Computed values

DFT-PBEsol run on Rb2NbCl6 (Fm-3m), Ta substituting for Nb, 1 in 4 finished: substitution energy E_sub = -0.1 eV
DFT (LDA) run on monoclinic CaLa2CSn (P2/m, No. 10), Ga-on-Sn substitution (GaSn), substitution level 1/6 (remark: doubtful: it includes the strain energy of another functional's geometry) finished: substitution energy E_sub = 1.4 eV
r2SCAN+D3(BJ) run on trigonal Zr3SSe5 (P3m1, No. 156), Nb-on-Zr substitution (NbZr) (site 1 of 3), substitution level 1/12 finished: substitution energy E_sub = 2.5 eV
DFT-PBEsol run on hexagonal Ti5Si3, Ag-on-Si substitution (AgSi), substitution level 1/12 finished: substitution energy E_sub = 3.0 eV
DFT-PBEsol run on Ag4Zn2Al (Cmmm), Sn substituting for Al, 1 in 4 (remark: doubtful) finished: substitution energy E_sub = 0.4 eV
DFT-r2SCAN run on orthorhombic Al4AgAu3La2 (C222, No. 21), Pb-on-Al substitution (PbAl) (site 2 of 3), substitution level 1/12 finished: substitution energy E_sub = 1.0 eV
DFT-r2SCAN run on hexagonal InZr3Hf3 (P63/m, No. 176), Sc-on-Zr substitution (ScZr), substitution level 1/12 finished: substitution energy E_sub = -0.1 eV
DFT-r2SCAN run on Mg3Nb6O11 (P-3m1), Ba substituting for Mg (6-fold site), 1 in 6 finished: substitution energy E_sub = 3.0 eV
DFT-PBEsol run on baddeleyite-type TiO2 (P21/c), Fe substituting for Ti, 1 in 16 finished: substitution energy E_sub = 6.7 eV
SOGGA run on tetragonal AlGa3Ca (I4mm, No. 107), Cd-on-Al substitution (CdAl), substitution level 1/9 (remark: doubtful: it includes the strain energy of another functional's geometry) finished: substitution energy E_sub = 0.1 eV
DFT-HSE06 run on triclinic MoSrN3 (P1, No. 1), Se-on-N substitution (SeN) (site 4 of 6), substitution level 1/18 (remark: doubtful: it includes the strain energy of another functional's geometry) finished: substitution energy E_sub = 0.9 eV
DFT-r2SCAN run on tetragonal Al2CuRh3 (P4/mmm, No. 123), Si-on-Al substitution (SiAl), substitution level 1/8 finished: substitution energy E_sub = 0.2 eV
PET-OMAD-S (machine-learned potential) run on Sr3SiCl2 (C2/m), Te substituting for Cl, 1 in 10 finished: substitution energy E_sub = 0.9 eV
DFT-r2SCAN run on tetragonal Zn2TiHf (P4/mmm, No. 123), W-on-Ti substitution (WTi), substitution level 1/8 finished: substitution energy E_sub = 1.8 eV
SOGGA run on rhombohedral Al6InP4As3 (R3m, No. 160), Si-on-P substitution (SiP) (site 3 of 4), substitution level 1/12 (remark: doubtful: it includes the strain energy of another functional's geometry) finished: substitution energy E_sub = 2.1 eV
r2SCAN+D3(BJ)-ATM+SOC run on tetragonal AlIn4P4Sb (I-4m2, No. 119), As-on-P substitution (AsP) (next to 4 In), substitution level 1/12 (remark: doubtful: it includes the strain energy of another functional's geometry) finished: substitution energy E_sub = 0.0 eV
DFT (LDA) run on orthorhombic MoW3Se6Te2 (Pmm2, No. 25), I-on-Te substitution (ITe), substitution level 1/4 (remark: doubtful: it includes the strain energy of another functional's geometry) finished: substitution energy E_sub = 0.7 eV
DFT-HSE06 run on cubic TlHgKTe (F-43m, No. 216), As-on-Te substitution (AsTe), substitution level 1/8 (remark: doubtful: it includes the strain energy of another functional's geometry) finished: substitution energy E_sub = 2.2 eV
r2SCAN+SOC run on InTi2N MAX phase, Cd-on-In substitution (CdIn), substitution level 1/8 finished: substitution energy E_sub = 0.3 eV
DFT-r2SCAN run on tetragonal WCaO4 (I41/amd, No. 141), Nb-on-W substitution (NbW), substitution level 1/6 finished: substitution energy E_sub = 1.7 eV
r2SCAN+D3(BJ)-ATM+SOC run on hexagonal WC, Ru-on-W substitution (RuW), substitution level 1/18 (remark: doubtful: it includes the strain energy of another functional's geometry) finished: substitution energy E_sub = 1.3 eV
DFT-r2SCAN run on CsCrP2S7 (C2), Cl substituting for S (site 1 of 4), 1 in 28 finished: substitution energy E_sub = 0.4 eV
optB88-vdW run on monoclinic In2Ba3Ge4 (C2/m, No. 12), As-on-Ge substitution (AsGe) (next to 3 In), substitution level 1/12 (remark: doubtful: it includes the strain energy of another functional's geometry) finished: substitution energy E_sub = -0.6 eV
DFT-r2SCAN run on rhombohedral FeBiO3, Ag-on-Bi substitution (AgBi), substitution level 1/6 finished: substitution energy E_sub = 3.7 eV
AM05 run on trigonal BiPd2Te3 (P-3m1, No. 164), Se-on-Te substitution (SeTe), substitution level 1/18 (remark: doubtful: it includes the strain energy of another functional's geometry) finished: substitution energy E_sub = 0.1 eV
DFT-r2SCAN run on CuAlSeTe (I212121), Bi substituting for Se, 1 in 8 finished: substitution energy E_sub = 2.5 eV
PET-OMAD-S+D3(BJ) (machine-learned potential) run on rhombohedral GaIn6N7 (R-3, No. 148), Ti-on-In substitution (TiIn), substitution level 1/12 finished: substitution energy E_sub = -3.3 eV
MS0 run on hexagonal Hf3C2Si (P63/mmc, No. 194), Nb-on-Hf substitution (NbHf) (3-fold site), substitution level 1/18 (remark: doubtful: it includes the strain energy of another functional's geometry) finished: substitution energy E_sub = 0.6 eV
DFT-PBEsol run on Sc3InGaN5 (R3m), Ge substituting for In, 1 in 4 (remark: doubtful) finished: substitution energy E_sub = 0.0 eV
DFT-r2SCAN run on Sn3Ge5SeTe7 (P1), Sb substituting for Te (site 2 of 7), 1 in 14 (remark: doubtful: it includes the strain energy of another functional's geometry) finished: substitution energy E_sub = 0.5 eV
vdW-DF-cx run on Ta3B4 (Immm), Re substituting for Ta (7-fold site), 1 in 15 (remark: doubtful: it includes the strain energy of another functional's geometry) finished: substitution energy E_sub = 1.5 eV
r2SCAN+D4 run on orthorhombic Zn3Cd2S2Se3 (Imm2, No. 44), In-on-Zn substitution (InZn) (next to 2 S and 2 Se), substitution level 1/9 finished: substitution energy E_sub = 1.5 eV